Simulation summary

BaSc22C17 [P-1] was studied in r²SCAN, where its density equals 3.50 g/cm³ and its cohesive energy equals 6.03 eV/atom.
Within r²SCAN, CoNdSi₂ [#63] is found to have a density of 6.29 g/cm³, an energy above competing phases of -21 meV/atom and a states at Fermi level of 0.47 per eV per atom.
Within r²SCAN, InNi₆CaN₂ [#225] is found to have a density of 7.67 g/cm³, an energy above competing phases of 182 meV/atom, a cohesive energy of 4.31 eV/atom and a states at Fermi level of 0.63 per eV per atom.
Dy4InGa3O12 [Ia-3] was studied in r²SCAN, where its density equals 7.66 g/cm³ and its energy above competing phases equals 13 meV/atom.
Within r²SCAN, ScBi₂K₂CsO₆ [#147] is found to have a density of 5.32 g/cm³, an energy above competing phases of 64 meV/atom and a cohesive energy of 4.26 eV/atom.
MgGeN₂ [#174] was studied in r²SCAN, where its density equals 3.68 g/cm³ and its cohesive energy equals 4.36 eV/atom. Experimentally, MgGeN2 (Pna21) has a density of 4.41 g/cm³ (X-ray density, X-ray powder diffraction).
Al₃OsLu₂ [#194] was studied in r²SCAN, where its density equals 8.86 g/cm³, its energy above competing phases equals 170 meV/atom, its cohesive energy equals 5.07 eV/atom and its states at Fermi level equals 0.19 per eV per atom.
Within r²SCAN, chalcopyrite MgGeP₂ is found to have a density of 2.99 g/cm³ and a cohesive energy of 3.49 eV/atom. Experimentally, MgGeP2 (sphalerite, F-43m) has a density of 2.92 g/cm³ (298 K, X-ray).
Within PBEsol, Ti₇C₆Te [#194] is found to have a density of 5.68 g/cm³, an energy above competing phases of 50 meV/atom and a states at Fermi level of 0.31 per eV per atom.
Within HSE06+D3, As15Te2S16Br15 [P1] (no spin) is found to have a density of 4.38 g/cm³.
W₂ScTlO₈ [#13] was studied in r²SCAN, where its density equals 7.56 g/cm³, its energy above competing phases equals 14 meV/atom and its cohesive energy equals 6.22 eV/atom.
Ni₁₆La₇ [#121] was studied in r²SCAN, where its density equals 8.36 g/cm³, its energy above competing phases equals -17 meV/atom, its cohesive energy equals 4.71 eV/atom and its states at Fermi level equals 0.56 per eV per atom.
SiO₂ [#5] was studied in r²SCAN, where its density equals 2.16 g/cm³, its energy above competing phases equals 11 meV/atom and its cohesive energy equals 6.46 eV/atom. When SiO2 (amorphous, fused quartz glass) is measured, the density is 2.2 g/cm³ (293 K). When SiO2 (phase not stated) is measured, the cohesive energy is 433 kcal/mol.
Within r²SCAN, AlVN2 [P63/mmc] is found to have a density of 5.30 g/cm³, an energy above competing phases of 127 meV/atom and a cohesive energy of 5.83 eV/atom.
InTa3S6 [R32] was studied in r2SCAN+rVV10, where its density equals 6.40 g/cm³, its cohesive energy equals 5.76 eV/atom and its states at Fermi level equals 0.415 per eV per atom.
Within r²SCAN, KVO3·H2O [Pna21] is found to have a density of 2.60 g/cm³, an energy above competing phases of 13 meV/atom and a cohesive energy of 4.66 eV/atom.
AuPt₂Bi₂Te₄ [#12] was studied in r2SCAN+D4, where its density equals 10.65 g/cm³, its energy above competing phases equals 44 meV/atom and its states at Fermi level equals 0.41 per eV per atom.
WCu₃AsSe₃ [#36] (nonmagnetic calculation) was studied in r²SCAN, where its density equals 6.49 g/cm³ and its cohesive energy equals 4.06 eV/atom.
Cs₃FeMo₂S₆O₂₄ [#147] was studied in r2SCAN+U, where its density equals 3.58 g/cm³ and its energy above competing phases equals 0 meV/atom.
Pd₆CaNa [#123] was studied in r²SCAN, where its density equals 8.90 g/cm³, its energy above competing phases equals 103 meV/atom, its cohesive energy equals 3.74 eV/atom and its states at Fermi level equals 1.00 per eV per atom.
Within r²SCAN, Cu2SiS3 [C2] is found to have a density of 4.00 g/cm³, an energy above competing phases of 37 meV/atom and a cohesive energy of 4.06 eV/atom. When Cu2SiS3 (wurtzite, P63mc) is measured, the density is 3.81 g/cm³ (300 K, high-temperature allotrope).
Within r²SCAN, Sc2Fe3Co [P4332] is found to have a density of 6.05 g/cm³, an energy above competing phases of -7 meV/atom, a cohesive energy of 4.71 eV/atom and a states at Fermi level of 0.35 per eV per atom.
Pt₃GeO₈ [#12] was studied in r²SCAN, where its density equals 10.45 g/cm³, its energy above competing phases equals 10 meV/atom and its cohesive energy equals 4.55 eV/atom.
AgScTe2 [P3m1] was studied in r2SCAN+rVV10, where its density equals 5.89 g/cm³, its energy above competing phases equals 48 meV/atom and its cohesive energy equals 3.98 eV/atom.